## alpha-cristobalite SiO2 (101) surface carrying 4.9 × 10¹⁴ single silanols/cm², band of the rock of CH3 bonded to Si (mixed with the antisymmetric Si-C stretch of CH3 bonded to Si; the 2nd highest in wavenumber of 3 such; 2 modes per cell) at the reacting site before the step O-SiMe3* + MoO2Cl2 → O-MoO2Cl* + SiMe3Cl (earlier: SiMe3(NMe2) binds at O-H and loses NMe2 as HNMe2), 1.6 nm² cell
DFT (PBEsol) results
remark: not checked against measurements; rough, from few k-points
I_IR per cell (in-plane, x + y): 86 km/mol